[ωB97M-V/SMD//B3LYP-D4] F⁻-promoted aqueous Si-Si hydrolysis in Si(OH)3-SiH3 (Si cluster model), with 3 extra explicit water molecules and 1 M etchant, via an associative route (remark: this method missed its lab check): Gibbs free energy barrier at 25 °C (largest rise from the reactants or any preceding minimum) = 71.9 kJ/mol, log10 k (Eyring, per bond, k in s⁻¹, 25 °C, 1 M etchant) = 0.2, decimal logarithm of the second-order Eyring rate coefficient per bond in dm³ mol⁻¹ s⁻¹ at 25 °C and infinite dilution = 0.2
[LC-ωPBE-D3(BJ)/SMD//B3LYP-D4] the aqueous cleavage of the Si-Cl bond of SiCl(OH)2-Cl by OH⁻, 3 further explicit waters, etchant at 1 mol/L, direct path with no adduct (remark: this method missed its lab check): Gibbs free energy barrier at 25 °C (largest rise from the reactants or any preceding minimum) = 51.0 kJ/mol, log10 k (Eyring, per bond, k in s⁻¹, 25 °C, 1 M etchant) = 3.9
[DLPNO-CCSD(T)/CBS//B3LYP-D4 plus ωB97M-V/SMD solvation] the aqueous cleavage of the Si-N bond of Si(OH)2F-NHSiH3 (a cluster model of silicon nitride) by acid hydrolysis with H3O⁺, 3 further explicit waters, etchant at 1 mol/L, associative path (remark: this method missed its lab check; ωB97M-V's Si-N barriers are far below those from measured etch rates): Gibbs free energy barrier at 25 °C (largest rise from the reactants or any preceding minimum) = 49.7 kJ/mol, log10 k (Eyring, per bond, k in s⁻¹, 25 °C, 1 M etchant) = 4.1
[LC-ωPBE-D3(BJ)/SMD//B3LYP-D4] Si-C bond breaking in the Si(OH)3-CH2SiH3 model cluster for SiC or SiCO (etch species: OH⁻, solvent: water), with 3 extra explicit water molecules and 1 M etchant, via an associative route (remark: this method missed its lab check): Gibbs free energy barrier at 25 °C (largest rise from the reactants or any preceding minimum) = 110.6 kJ/mol, log10 k (Eyring, per bond, k in s⁻¹, 25 °C, 1 M etchant) = -6.6
[ωB97M-V/C-PCM//B3LYP-D4] reaction in which HF cleaves the Zr–N bond of ZrF3-NHZr(OH)3, a model fragment of an oxidised zirconium nitride surface, in an aqueous medium, extra explicit waters: 3, etchant: 1 M, path: new group binds to the metal first (remark: this method missed its lab check; the metal has fewer neighbors than in many solids, so may react far more easily than its film; the metal may hold too few waters; ωB97M-V's barriers on metals are below measured ones; forms with a further bridge, which can be much lower, were left out): Gibbs free energy barrier at 25 °C (largest rise from the reactants or any preceding minimum) = 69.4 kJ/mol, log10 k (Eyring, per bond, k in s⁻¹, 25 °C, 1 M etchant) = 0.6
[ωB97M-V/SMD//B3LYP-D4] the aqueous cleavage of the Ge-H bond of GeH(GeH3)2-H (a cluster model of germanium) by water, 4 further explicit waters, in pure water, direct path with no adduct (remark: this method missed its lab check; ωB97M-V's barriers for Ge and SiGe are far above those from measured etch rates): Gibbs free energy barrier at 25 °C (largest rise from the reactants or any preceding minimum) = 189.9 kJ/mol, log10 of the reaction rate per bond in 1/s from the Eyring equation for pure water at 25 °C = -20.5
[ωB97M-V/SMD//B3LYP-D4] Si-Si scission by H3PO4(aq) (Si model cluster: SiH2(SiH3)-SiH3), extra explicit H2O: 3, etchant: 1 mol/L, pathway: direct, no adduct (remark: this method missed its lab check): Gibbs free energy barrier at 25 °C (largest rise from the reactants or any preceding minimum) = 133.5 kJ/mol, log10 k (Eyring, per bond, k in s⁻¹, 25 °C, 1 M etchant) = -10.6, decimal logarithm of the second-order Eyring rate coefficient per bond in dm³ mol⁻¹ s⁻¹ at 25 °C and infinite dilution = -10.6
[ωB97M-V/C-PCM//B3LYP-D4] F⁻-mediated splitting of Ge(SiH3)3-SiH3 (SiGe model cluster) at its Ge–Si bond under aqueous conditions, extra explicit H2O: 3, etchant: 1 mol/L, pathway: direct, no adduct (remark: this method missed its lab check; ωB97M-V's barriers for Ge and SiGe are far above those from measured etch rates): Gibbs free energy barrier at 25 °C (largest rise from the reactants or any preceding minimum) = 180.9 kJ/mol, log10 k (Eyring, per bond, k in s⁻¹, 25 °C, 1 M etchant) = -18.9
[DLPNO-CCSD(T)/CBS//B3LYP-D4 plus ωB97M-V/SMD solvation] Si-Si bond scission (Si cluster model: SiH(SiH3)2-SiH3, etchant: aqueous HO2⁻, O-O bond unbroken), with 3 extra explicit water molecules and 1 M etchant, via an associative route (remark: this method missed its lab check): Gibbs free energy barrier at 25 °C (largest rise from the reactants or any preceding minimum) = 91.1 kJ/mol, log10 k (Eyring, per bond, k in s⁻¹, 25 °C, 1 M etchant) = -3.2
[r2SCAN-D4/SMD//B3LYP-D4] Ti-O bond breaking by H2PO4⁻(aq) in TiO2 modeled as a Ti(OH)3-OTi(OH)3 cluster, with 3 more explicit water molecules and 1 mol dm⁻³ etchant, entering group attaches to the metal first, not the most favourable route found (remark: this method missed its lab check; the metal has fewer neighbors than in many solids, so may react far more easily than its film; the metal may hold too few waters; ωB97M-V's barriers on metals are below measured ones; forms with a further bridge, which can be much lower, were left out): Gibbs free energy barrier at 25 °C (largest rise from the reactants or any preceding minimum) = 52.1 kJ/mol
[PBE0-D3(BJ)/SMD//B3LYP-D4] H3PO4-assisted aqueous Si–N bond hydrolysis at Si(OH)2-NH in the cyclic silicon nitride cluster model Si(OH)2NH(SiH2NH)2, 3 additional explicit waters, etchant concentration 1 mol/L, associative mechanism, alternative to the lowest-energy path located (remark: this method missed its lab check; ωB97M-V's Si-N barriers are far below those from measured etch rates): Gibbs free energy barrier at 25 °C (largest rise from the reactants or any preceding minimum) = 45.7 kJ/mol
[LC-ωPBE-D3(BJ)/SMD//B3LYP-D4] aqueous Si-Cl scission on post-halogen-etch Si (Si(SiH3)3-Cl cluster) with F⁻ as the attacking species, 1 further explicit water, etchant at 1 mol/L, associative path (remark: this method missed its lab check; rough, as its top isn't a saddle; with so few waters the separated reactants lie too high, so the etchant seems too reactive): Gibbs free energy barrier at 25 °C (largest rise from the reactants or any preceding minimum) = 40.6 kJ/mol, log10 k (Eyring, per bond, k in s⁻¹, 25 °C, 1 M etchant) = 5.7
[ωB97M-V/SMD//B3LYP-D4] Ge-H oxidation in GeH(SiH3)F-H (SiGe model cluster) by CH3COOOH(aq), 3 extra explicit H2O, [etchant] = 1 M, one-step oxidation, not the lowest path found (remark: this method missed its lab check; probably too high, as this functional overestimates saddles with a long O-O bond; ωB97M-V's barriers for Ge and SiGe are far above those from measured etch rates): Gibbs free energy barrier at 25 °C (largest rise from the reactants or any preceding minimum) = 131.1 kJ/mol
[ωB97M-V/SMD//B3LYP-D4] the aqueous cleavage of the B-F bond of [B(OH)3-F]⁻ by OH⁻, 3 further explicit waters, etchant at 1 mol/L, dissociative path (remark: this method missed its lab check; continuum solvation is poor at so high a charge): Gibbs free energy barrier at 25 °C (largest rise from the reactants or any preceding minimum) = 58.6 kJ/mol, log10 k (Eyring, per bond, k in s⁻¹, 25 °C, 1 M etchant) = 2.5, decimal logarithm of the second-order Eyring rate coefficient per bond in dm³ mol⁻¹ s⁻¹ at 25 °C and infinite dilution = 2.5
[LC-ωPBE-D3(BJ)/SMD//B3LYP-D4] F⁻ attack in aqueous solution that breaks the Si–Si bond of SiHF-Si on a (100)-type edge of a ten-atom silicon cage passivated with hydrogen, with 3 extra explicit water molecules and 1 M etchant, via an associative route (remark: this method missed its lab check; B3LYP-D4 and ωB97M-V disagree, so the saddle may be misplaced): Gibbs free energy barrier at 25 °C (largest rise from the reactants or any preceding minimum) = 78.9 kJ/mol, log10 k (Eyring, per bond, k in s⁻¹, 25 °C, 1 M etchant) = -1.0
[ωB97M-V/C-PCM//B3LYP-D4] acid-mediated hydrolysis of the germanium–fluorine bond of the [GeF4–F]⁻ ion by H3O⁺ in aqueous medium, with 3 extra explicit water molecules and 1 M etchant, via an associative route (remark: this method missed its lab check): Gibbs free energy barrier at 25 °C (largest rise from the reactants or any preceding minimum) = 58.2 kJ/mol, log10 k (Eyring, per bond, k in s⁻¹, 25 °C, 1 M etchant) = 2.6